DFT results

crystal	space group	system	method	remark	result
InLiO (indium lithium oxide)	Pmmm, #47	2.5 GPa	r²SCAN	-	density of states within about 0.4 eV of the Fermi energy 0.138 states/eV per atom
Hf2TaWS8 (hafnium tantalum tungsten sulfide)	P3m1, #156	-	HSE	-	density of states within about 0.4 eV of the Fermi energy 0.239 states/eV per atom
WNi2Si3 (tungsten nickel silicide)	Pmc2_1, #26	-	optB88-vdW	-	density of states within about 0.4 eV of the Fermi energy 0.255 states/eV per atom
CuSn3O4 (copper tin oxide)	P4mm, #99	(001) plane strained biaxially by -1%	vdW-DF	-	density of states within about 0.4 eV of the Fermi energy 0.201 states/eV per atom
intermetallic MoSn2	Fddd, #70	-	SCAN+rVV10	-	density of states within about 0.4 eV of the Fermi energy 0.477 states/eV per atom
ScBi3V2O9	C2/m	-	HSE	-	density of states within about 0.4 eV of the Fermi energy 0.152 states/eV per atom; spin polarization around the Fermi energy 59.19 %; maximum local spin moment 1.065 Bohr magnetons
Fe3SnSe2	P63/mmc	on the lattice of Fe3SnTe2	rVV10	-	density of states within about 0.4 eV of the Fermi energy 0.851 states/eV per atom; spin polarization around the Fermi energy -27.77 %; maximum local spin moment 2.732 Bohr magnetons; magnetocrystalline anisotropy per atom (positive favours an easy axis over an easy plane) -0.068 meV/atom; MAE per unit volume (positive for easy-axis anisotropy) -0.500 MJ/m³; m_L (most magnetic element) 0.074 Bohr magnetons
Pt5S3Se6Te	P3m1, #156	-	v2-sregTM	-	density of states within about 0.4 eV of the Fermi energy 0.261 states/eV per atom
indium(III) antimonide	Cmcm, #63	-	HSE	-	density of states within about 0.4 eV of the Fermi energy 0.322 states/eV per atom
intermetallic CrRhPd6	P4/mmm, #123	(110) plane strained biaxially by -2%	r²SCAN+rVV10	doubtful	density of states within about 0.4 eV of the Fermi energy 1.324 states/eV per atom; maximum local spin moment 3.374 Bohr magnetons
intermetallic Zn5Al2	C2/c, #15	-	AM05	-	density of states within about 0.4 eV of the Fermi energy 0.290 states/eV per atom
LaCrN2	P3121	-	OFR2	-	density of states within about 0.4 eV of the Fermi energy 0.639 states/eV per atom
intermetallic Ti2MoCo6Ni3	R3m, #160	-	HSE	-	density of states within about 0.4 eV of the Fermi energy 0.469 states/eV per atom
ZrTiN2	C2	-4.5% biaxial strain in the (010) plane, other dimensions held	GGA-PBEsol	-	density of states within about 0.4 eV of the Fermi energy 0.345 states/eV per atom; E_strained − E_unstrained 99.68 meV/atom; mean in-plane stress σ_∥ (positive = tensile) -37.33 GPa
intermetallic Ru4CoIr7	C2, #5	uniaxial strain ε = -1.2% along [010]	r²SCAN+rVV10+SOC	-	density of states within about 0.4 eV of the Fermi energy 0.940 states/eV per atom
W5MoN6 (tungsten molybdenum nitride)	P3m1, #156	(0001) plane strained biaxially by +1%	WC	-	density of states within about 0.4 eV of the Fermi energy 0.685 states/eV per atom